First-principles data

Calculations on tetragonal NpPd2Si2 (I4/mmm, no. 139) with r2SCAN meta-GGA yield a mean atomic volume of 17.4 Å³/atom.
Calculations on BiSb2I2 (C2/m) with r2SCAN+rVV10 yield a mean atomic volume of 38.4 Å³/atom.
With r2SCAN+U, we obtain for orthorhombic FePdF4 (Cmmm, no. 65) a mean atomic volume of 13.1 Å³/atom.
With r2SCAN meta-GGA, we obtain for Heusler Ru2NbGa (Fm-3m) a mean atomic volume of 14.6 Å³/atom.
With r2SCAN+rVV10, we obtain for HfZrBr4F2 (P2/m) a mean atomic volume of 25.0 Å³/atom.
Calculations on monoclinic Sr2ZrTiSe6 (P2_1/m, no. 11) with r2SCAN+D3 yield a mean atomic volume of 24.7 Å³/atom.
With r2SCAN meta-GGA, we obtain for cubic OsBe2 (Fd-3m, no. 227) a mean atomic volume of 9.6 Å³/atom.
Calculations on tetragonal Rb2MgNiF6 (P4/mmm, no. 123) with r2SCAN+U yield a mean atomic volume of 13.5 Å³/atom.
Calculations on monoclinic FeCrNb2O8 (P2, no. 3) with r2SCAN+U yield a mean atomic volume of 10.8 Å³/atom.
Calculations on CsReBr2Cl2 (C2/c) with r2SCAN+rVV10 yield a mean atomic volume of 30.5 Å³/atom.
Calculations on Sc3Ni2CuGa3 (P-62m) with r2SCAN meta-GGA yield a mean atomic volume of 15.6 Å³/atom.
With r2SCAN+rVV10, we obtain for monoclinic Se10I2 (C2, no. 5) a mean atomic volume of 29.2 Å³/atom.